Calculated properties

Q: What does DFT (r2SCAN) give for AgZnAl4 in P63/mmc?
A: The total magnetic moment per atom is 0.00 μ_B/atom.